Calculated properties

| Formula | Space group | Case | Method | Remark | Result |
|---|---|---|---|---|---|
| amorphous HfO<sub>2</sub> with 6.7 OH groups/nm² | - | Cl atom (in Cl5W; bonded to W; Cl-W 2.27 Å; one of 3 alike) of reacted WCl6 (split into Cl5W (on Hf and O) and Cl (on Hf)), coverage 0.84 × 10¹⁴ cm⁻² | PBEsol ΔSCF on r²SCAN+rVV10 geometries | not checked against measurements; one small patch, and a learned potential made the glass; other products may be lower; less sure, as electrons probably drifted into a level that the hole pulls down | core-level Cl 2p3/2 binding-energy shift (relative to Cl bonded to W in gaseous WCl6) -1.55 eV |
| amorphous gallium zinc oxide with an atomic Ga:Zn ratio of 1:1 | - | Zn atom (bonded to 4 O and 1 H; to 4 O without the defect; 1.90 Å from the defect) at an O vacancy holding one H (charge -1; as H on metal; the missing O was bonded to 2 Ga and 2 Zn; nearest metals Ga at 1.1 Å, Ga at 1.7 Å, Zn at 2.3 Å, Zn at 2.4 Å and Zn at 3.5 Å) | DFT (r2SCAN) | not checked against measurements; a learned potential made the glass; metals trap two of the electrons; without the cell's charged background, about 0.2 eV higher per unit of positive charge; with the core hole its sign may differ | initial-state Zn 1s binding-energy shift (relative to its element's mean in the defect-free film) -0.15 eV; initial-state Zn 1s binding-energy shift (relative to the same atom without the defect) -0.04 eV |
| zinc-blende CdTe | - | Bi on the Cd site (Bi<sub>Cd</sub>) | DD-RSH-CAM | - | emission width at 300 K (hole capture at charge 0) 0.42 eV |
| (O<sub>2</sub>)_i in a-InGaO (In:Ga = 1:5) | - | - | DFT (r2SCAN) | a learned potential made the glass; not checked against measurements, and a related check on crystals missed | standard deviation over sites beside voids of the effective correlation energy U 0.38 eV |
| oxidation by H<sub>2</sub>O<sub>2</sub>(aq) combined with F⁻ of the germanium-silicon bond in the GeH<sub>3</sub>-SiH<sub>3</sub> cluster used to model SiGe | - | 3 additional explicit water molecules, 1 M preassociated etchant, stepwise oxidation | ωB97M-V/SMD//B3LYP-D4 | this method missed its lab check; the change with temperature is unreliable; ωB97M-V's barriers for Ge and SiGe are far above those from measured etch rates | Gibbs energy barrier at 80 °C (largest rise from the reactants or any minimum reached first) 104.2 kJ/mol; log10 of the Eyring rate per bond in s⁻¹ (80 °C, 1 mol/L of preassociated etchant) -2.5 |
| rock-salt MgO | - | N on the O site next to a Mg-site vacancy (N<sub>O</sub>–V<sub>Mg</sub>), charge -1, spin 1, about C2v symmetry, nucleus: Mg with 5 O at 2.01 to 2.09 Å and 1 N at 2.24 Å, 2.24 Å from the atom with the most spin | hybrid DFT (HSE06) | the isotropic part lacks core polarization | isotropic ²⁵Mg hyperfine coupling a -0.46 MHz; axial ²⁵Mg hyperfine coupling b (A∥ = a + 2b) -0.92 MHz |
| surface reaction Ir(acac)(CO)<sub>2</sub>* → Ir(CH<sub>3</sub>C(O)CC(CH<sub>3</sub>)O)(CO)<sub>2</sub>* + H* on the Ir(211) surface carrying 7.7 preadsorbed O per square nanometre | - | 1.82 nm² cell, acac: acetylacetonate | harmonic transition-state theory on r²SCAN+rVV10//rev-vdW-DF2 | the same calculation in rev-vdW-DF2 missed its lab check on clean surfaces' barriers; an adsorbed state may be short-lived; it may split as it lands; may be too fast, as any rise to the separated fragments isn't counted | log10 of the forward rate constant in s⁻¹ (200 °C) 0.7; log10 of the forward rate constant in s⁻¹ (300 °C) 3.0; log10 of the forward rate constant in s⁻¹ (400 °C) 4.6 |
| wurtzite AlN | P63mc | Ga on Al's site next to Li on Al's site, charge +1, spin 3/2, about Cs symmetry, nucleus: Ga with 4 N at 1.92 to 1.96 Å, part of the defect, 3.8 Å from the atom with the most spin | PBEsol on HSE06 geometries | - | quadrupole coupling eQVzz/h of ⁶⁹Ga 14.1 MHz; net spin on the atom (in its Voronoi cell) 0.003 electrons |
| TiSi2 | Fddd | Re on Si's site | PBEsol on r²SCAN geometries | not checked against measurements | solution energy (against bulk Re and bulk Si) 1.91 eV |
| amorphous InGaZnO4 (cooled at 270 K/ps) | - | In atom (bonded to 5 O; 2.80 Å from the defect) at an O vacancy with one H 3.6 Å away (charge -1; as H on metal; the missing O was bonded to 2 In and 1 Ga; the metals nearest to the vacant site are Zn at 1.5 Å, In at 1.9 Å, Zn at 2.1 Å, Zn at 2.6 Å and Ga at 3.0 Å) | LAK on r²SCAN geometries | such values missed their lab check, which had only other elements; a learned potential made the glass; metals trap two of the electrons, and in HSE06 such forms are almost never as stable as charge +1; includes a lasting rearrangement of the glass | quadrupole coupling C_Q of ¹¹⁵In 185 MHz |
| N dangling bond (backed by two Si) with added F near the interface of nitrided SiO2 on Si0.75Ge0.25(110) strained to Si | - | Si<sub>0.75</sub>Ge<sub>0.25</sub> side of interface 2, d = 0.2 Å | DFT (r2SCAN) | one site in one model; the defect moves or rebonds away from this site; the site was built around H, so may be tight; a lower structure may be missing; not checked against measurements | binding energy (positive if bound) relative to a free F atom (charge 0 before and after) 1.14 eV; binding energy (positive if bound) relative to a free F atom (Fermi level at the VBM of Si0.75Ge0.25) 1.01 eV; binding energy (positive if bound) relative to a free F atom (Fermi level at mid-gap of Si0.75Ge0.25) 1.14 eV; binding energy (positive if bound) relative to a free F atom (Fermi level at the CBM of Si0.75Ge0.25) 1.14 eV |
| amorphous indium gallium zinc oxide with an atomic ratio of In:Ga:Zn = 5:1:3 | - | Zn atom (bonded to 3 O and 1 H; to 4 O without the defect; 1.72 Å from the defect) at an O vacancy holding one H (charge -1; as H on metal; the missing O was bonded to 2 In and 2 Zn; nearest metals In at 1.7 Å, In at 2.0 Å, Zn at 2.3 Å, Zn at 2.9 Å and Ga at 3.6 Å) | LAK on r²SCAN geometries | such values missed their lab check; a learned potential made the glass; it may ionize in a larger cell; metals trap two of the electrons, and in HSE06 such forms are almost never as stable as charge +1 | quadrupole coupling C_Q of ⁶⁷Zn -35.8 MHz |
| amorphous indium gallium zinc oxide with an atomic ratio of In:Ga:Zn = 2:3:1 | - | O atom (bonded to 1 In and 2 Ga; 3.39 Å from the defect) at an O vacancy holding one H (charge -1; as H on metal; the missing O was bonded to 1 In and 2 Ga; nearest metals Ga at 1.7 Å, In at 1.8 Å, Ga at 2.1 Å, Ga at 3.0 Å and Ga at 3.5 Å) | DFT (r2SCAN) | such values missed their lab check; a learned potential made the glass; the structure isn't a minimum in HSE06; metals trap two of the electrons, and in HSE06 such forms are almost never as stable as charge +1; includes a lasting rearrangement of the glass | quadrupole coupling C_Q of ¹⁷O 5.03 MHz; field-gradient asymmetry η 0.36 |
| CuCl(110) | - | ligand transfer Cl* + Al(CH3)3 → CH3* + AlCl(CH3)2, which hands CH3 to a top Cu atom (originally bonded to 3 Cl), 1.60 nm² supercell | r²SCAN+rVV10 | this method missed its lab check on barriers; a more strongly bound state lies off this path; no saddle was found; the product has a lower form; the whole slab distorted, so it may not be the real surface | overall barrier (largest rise from any state to a later one, desorption included) 1.42 eV |
| Ta(CH<sub>3</sub>)<sub>3</sub>Cl<sub>2</sub> adsorbed on an aluminum-terminated Al<sub>3</sub>Ta(110) slab precovered with 7.2 chlorine atoms per nm² | - | supercell area of 1.4 nm² | rev-vdW-DF2 | this method missed its lab check on clean surfaces; the surface itself rearranges; the layer rearranges into a lower form than its reference; the layer has a lower arrangement that the search missed; may include a further rebuilding of the surface | adsorption energy (negative if bound) -0.78 eV; change in adsorption energy from the clean surface (positive if weaker) -0.22 eV |
| low quartz (SiO<sub>2</sub>) | - | interstitial Ir atom (Ir<sub>i</sub>), charge +2, spin 1/2, about C1 symmetry, nucleus: O with 2 Si at 1.63 to 1.66 Å and 1 Ir at 2.47 Å, 2.47 Å from the atom with the most spin | DD-PBE0 on HSE06 geometries | the sign means little, as η is near 1 | quadrupole coupling eQVzz/h of ¹⁷O 4.66 MHz |
| reaction Ru(chd)(CO)3* + O* → Ru(cyclo[CH2CHCHCHCHCH])(CO)3* + OH* on Ru(10-11) | - | chd: 1,3-cyclohexadiene | harmonic transition-state theory on RPBE//rev-vdW-DF2 | an adsorbate's ring lies on the surface, and has nearly left its metal; a lower path, on which other bonds change too, may exist | log10 of the backward rate constant in s⁻¹ (300 °C, per site at unit coverages) -3.1 |
| amorphous In-Ga-Zn oxide (In:Ga:Zn = 1:2:1) | - | O atom (bonded to 1 In and 2 Ga; 2.68 Å from the defect) at interstitial H (charge -1; as H on metal; nearest metals Ga at 1.5 Å, Zn at 2.3 Å, Ga at 3.1 Å, Ga at 3.2 Å and Ga at 3.2 Å) | DFT (r2SCAN) | not checked against measurements; a learned potential made the glass; usually not the lowest form at this charge; without the cell's charged background, about 0.2 eV higher per unit of positive charge; with the core hole its sign may differ | initial-state O 1s binding-energy shift (relative to its element's mean in the defect-free film) -0.07 eV; initial-state O 1s binding-energy shift (relative to the same atom without the defect) 0.29 eV |
| bare Co(0001) substrate | - | ordered monolayer of the thiol C12H26S (R-SH → RS* + ½ H2, R = dodecyl), Γ = 5.44 molecules nm⁻², 2/cell | r²SCAN+rVV10 on rev-vdW-DF2 geometries | not checked against measurements | reaction energy per molecule (from the uncoated surface and the gas, negative if favourable) -2.72 eV; work function of the uncoated surface 5.12 eV |
| wurtzite GaN | - | Li on the Ga site next to Mn on the Ga site (Li<sub>Ga</sub>–Mn<sub>Ga</sub>), charge +1, spin 1/2, about Cs symmetry, nucleus: Ga with 4 N at 1.92 to 2.00 Å, 3.17 Å from the atom with the most spin, mean of 2 alike | hybrid DFT (HSE06) | the ground state is unsure; may not be the lowest state of this charge; may be spin-contaminated | quadrupole coupling eQVzz/h of ⁶⁹Ga 24.5 MHz; field-gradient asymmetry η 0.39; net spin on the atom (in its Voronoi cell) 0.010 electrons; net s spin on the atom (in its PAW sphere) 0.004 electrons; net p spin on the atom (in its PAW sphere) 0.007 electrons |
| amorphous Ga-Zn oxide (Ga:Zn = 2:1) | - | O atom (bonded to 2 Ga and 1 Zn; 2.16 Å from the defect) at an O vacancy with one H 3.6 Å away (charge -1; as H on metal; the missing O was bonded to 2 Ga and 1 Zn; the metals nearest to the vacant site are Ga at 1.5 Å, Ga at 1.6 Å, Zn at 2.1 Å, Ga at 3.2 Å and Ga at 3.2 Å) | DFT (r2SCAN) | not checked against measurements; a learned potential made the glass; metals trap two of the electrons; includes a lasting rearrangement of the glass; without the cell's charged background, about 0.2 eV higher per unit of positive charge; with the core hole its sign may differ | initial-state O 1s binding-energy shift (relative to its element's mean in the defect-free film) -0.27 eV; initial-state O 1s binding-energy shift (relative to the same atom without the defect) 0.13 eV |
| α-In<sub>2</sub>Se<sub>3</sub>-like In<sub>2</sub>S<sub>3</sub> homobilayer in AbBcA BaCcB registry (bottom layer tetrahedral side down, top layer tetrahedral side up) | - | +4% in-plane biaxial strain, sites labeled bottom to top, uppercase for anions and lowercase for cations | optB86b-vdW | not checked against measurements | valence band maximum relative to the vacuum above -5.537 eV; conduction band minimum relative to the vacuum above -5.077 eV |
| reaction Co(acac)3* → Co(acac)2* + acac* on Co/Si-terminated CoSi2(110) | - | acac: acetylacetonate | harmonic transition-state theory on RPBE//rev-vdW-DF2 | DFT didn't follow the whole path | log10 of the backward rate constant in s⁻¹ (300 °C, per site at unit coverages) -6.5; log10 of the reaction probability per collision from the gas (300 °C) -25.8 |
| bare Ag(111) substrate | - | ordered monolayer of C6H6O (R-OH → RO* + ½ H2, R = phenyl), Γ = 3.47 molecules nm⁻², 1/cell | rev-vdW-DF2 | not checked against measurements | reaction energy per molecule (from the uncoated surface and the gas, negative if favourable) -0.12 eV; reaction energy per area (from the uncoated surface and the gas, negative if favourable) -0.4 eV/nm²; work function of the uncoated surface 4.80 eV |
| bare W(110) | - | surface W atom (bonded to H and 10 W, and to C of the adsorbate; level with the adsorbate-free surface's top heavy atom; one of 2 alike) beside the adsorbed product of the step Et* → CH2=CH2* + H* (earlier: Et is adsorbed alone), coverage 0.88 per nm² | r²SCAN on r²SCAN+rVV10 geometries | the product may have lower forms | Bader charge of W (ground state) 0.14 e; Bader charge of W (with the core hole, counting its charge) -0.43 e; range of the initial-state W 4f7/2 shifts over the like atoms (highest less lowest) 0.08 eV |
| wurtzite ZnO | P63mc | B on O's site, with the pure elements as reservoirs | hybrid DFT (HSE06) | an unsure finite-size correction; not checked against measurements | formation energy with Fermi level at valence band top (charge +5) -2.62 eV |
| scandium-doped Hf<sub>0.75</sub>Zr<sub>0.25</sub>O<sub>2</sub>, monoclinic P21/c polymorph, 12.5% cation-site substitution, 3.12% of O sites vacant as compensation | - | cell and ions relaxed to zero stress, single Hf<sub>21</sub>Zr<sub>7</sub>Sc<sub>4</sub>O<sub>62</sub> SQS cell | hybrid DFT (HSE06) | not checked against measurements | theoretical band gap (counting any defect levels) 5.1 eV |
| amorphous indium gallium zinc oxide with an atomic ratio of In:Ga:Zn = 3:2:1 | - | O atom (neighbours In at 2.06 Å (which has 4 O), In at 2.21 Å (5 O), In at 2.21 Å (6 O), In at 2.37 Å (6 O); 2.76 Å from the defect) at an O vacancy (charge +2; the missing O was bonded to 4 In; nearest metals In at 2.2 Å, In at 2.4 Å, In at 2.5 Å, In at 2.5 Å and In at 3.0 Å), broadening of 1 eV, energy axis shifted so the ZnO peak matches experiment | LAK with a full core hole on r²SCAN geometries | not checked against measurements; a learned potential made the glass | peak cross-section of the O K-edge absorption (1st of 3 peaks) 0.96 Mb; peak cross-section of the O K-edge absorption (2nd of 3 peaks) 0.83 Mb; peak cross-section of the O K-edge absorption (3rd of 3 peaks) 0.38 Mb |
| gaseous MnH | - | name: manganese monohydride | CCSD(T)//ωB97X-D3(BJ) | a ground state's spin is unsure | adiabatic electron affinity 0.81 eV |
| bare Pt(111) | - | one impact of a neutral 4 eV Xe atom, incident at 45° from the normal, on a line that passes 0.89 Å from Pt at the top and 1.11 Å from Pt at the top, slab at 0 K | RPBE molecular dynamics | not checked against measurements; one trajectory, not a mean | number of the slab's bonds left broken 0.00 |
| zinc-blende GaP | F-43m | Hf on Ga's site, charge -1, spin 1, about C3v symmetry, nucleus: Hf with 4 P at 2.48 to 2.49 Å, part of the defect and with the most spin | r²SCAN on HSE06 geometries | hardly checked against measurements for such a metal; the orbital term is left out, and may be large; the isotropic part lacks core polarization | isotropic ¹⁷⁷Hf hyperfine coupling a 5.74 MHz; axial ¹⁷⁷Hf hyperfine coupling b (A∥ = a + 2b) -0.62 MHz |
| gas-phase reaction of Al(CH<sub>3</sub>CH(CH<sub>3</sub>)O)(CH<sub>3</sub>)<sub>2</sub> with PH<sub>3</sub> to form Al(CH<sub>3</sub>)<sub>2</sub>(PH<sub>2</sub>) and CH<sub>3</sub>CH(CH<sub>3</sub>)OH | - | - | transition-state theory with Eckart tunneling on CCSD(T)//ωB97X-D3(BJ) | the same calculation in ωB97M-V missed its lab check on rates | log10 of the rate constant in cm³ molecule⁻¹ s⁻¹ (100 °C, high-pressure limit) -25.5; log10 of the rate constant in cm³ molecule⁻¹ s⁻¹ (200 °C, high-pressure limit) -23.0; log10 of the rate constant in cm³ molecule⁻¹ s⁻¹ (300 °C, high-pressure limit) -21.4; log10 of the rate constant in cm³ molecule⁻¹ s⁻¹ (400 °C, high-pressure limit) -20.2 |